AuCuSn<sub>8</sub> [C222], (1 0 0)-oriented surface, 6.7 Å thin film by DFT-PBE => specific surface energy 0.37 J m-2
Ta [Im-3m], (110) surface, 11.6 Å film by DFT-r2SCAN => specific surface energy 2.54 J m-2 [measured: Ta (Im-3m): mean surface energy 2.5 J/m² (at the melting point)]
rutile hafnia, (0 0 1)-oriented surface, 14.6 Å thin film by DFT-r2SCAN => specific surface energy 2.10 J m-2
Co<sub>2</sub>NiSi<sub>6</sub> [P-3m1], (11-20)-oriented surface, 7.6 Å thin film by DFT-PBE => specific surface energy 1.57 J m-2